First-principles data

Q: What does PBE+D3(BJ) give for Sn2S3Se [P3m1] (at 1 GPa)?
A: The lattice constant a is 3.697 Å, the lattice constant c is 11.44 Å, the density is 5.059 g/cm³ and the mean distance to the nearest neighbour is 2.606 Å.

Task: estimate the rigid-ion Morse (force field) result for Mg2ZnO3 [P3m1] (+1.6% biaxial strain in the (0001) plane, other dimensions held).
Answer: energy relative to the unstrained cell 5.621 meV/atom and mean in-plane stress, positive in tension 4.535 GPa

Q: What does DFT (PBEsol) give for RuCo2 [P-3m1] (on the lattice of FeCo2)?
A: The density of states within about 0.2 eV of the Fermi level is 1.346 states/eV per atom, the mean Fermi velocity is 3.483 10⁵ m/s, the spin polarisation near the Fermi level is -12.64 %, the largest spin moment on one atom is 1.121 μB, the Drude plasma energy (mean over directions) is 7.859 eV and the Drude plasma energy (in the basal plane) is 8.235 eV.

Task: estimate the PET-OMAD-S (machine-learned potential) result for Bi2CdS4 [#122].
Answer: volume 25.7 Å³ per atom

Task: estimate the r²SCAN+rVV10 result for ReSTe [#160] (remark: doubtful: it includes the strain energy of another functional's geometry).
Answer: formation energy -0.06 eV per atom

Task: estimate the DFT (PBE) result for LaSc2FeO6 [#155].
Answer: net magnetic moment 0.50 μB per atom

Q: What does DFT (PBEsol) give for Hf2WRuN4 [#47]?
A: The density of states within about 0.2 eV of the Fermi level is 0.558 states/eV per atom.

Q: What does DFT (PBE) give for KLaZr2O6 [#123]?
A: The mean electron effective mass is 0.56 electron masses.